DFT results

[r2SCAN] rhombohedral CuLaO3: nearest neighbours (Cu–O) = 1.95 Å, nearest neighbours (La–O) = 2.46 Å
[r2SCAN] hexagonal Al3Hf3C5 (P63/mmc): nearest neighbours (Al–C) = 1.92 Å, nearest neighbours (Hf–C) = 2.27 Å
[r2SCAN] La2SiO5 (P21/c): nearest neighbours (Si–O) = 1.61 Å, nearest neighbours (La–O) = 2.39 Å
[r2SCAN+rVV10] CdZn2Te3 (Cc): nearest neighbours (Zn–Te) = 2.63 Å, nearest neighbours (Cd–Te) = 2.80 Å
[r2SCAN+rVV10] monoclinic CdICl (P21/m): nearest neighbours (Cd–Cl) = 2.65 Å, nearest neighbours (Cd–I) = 2.92 Å
[r2SCAN+U] cubic GaNi2O4 (Fd-3m): nearest neighbours (Ga–O) = 1.87 Å, nearest neighbours (Ni–O) = 2.01 Å
[r2SCAN] orthorhombic RuSb (Pnma): nearest neighbours (Ru–Sb) = 2.62 Å
[r2SCAN+rVV10] rock salt lanthanum monoselenide: nearest neighbours (La–Se) = 3.04 Å
[r2SCAN+rVV10] orthorhombic zinc telluride (ZnTe) (Cmcm): nearest neighbours (Zn–Te) = 2.68 Å
[r2SCAN+rVV10] 1T-TiSeS (P3m1): nearest neighbours (Ti–S) = 2.41 Å, nearest neighbours (Ti–Se) = 2.56 Å
[r2SCAN] rhombohedral Ta2Zr3C5 (R-3m): nearest neighbours (Ta–C) = 2.25 Å, nearest neighbours (Zr–C) = 2.32 Å
[r2SCAN+rVV10] monoclinic MoVTe4 (Cm): nearest neighbours (V–Te) = 2.66 Å, nearest neighbours (Mo–Te) = 2.68 Å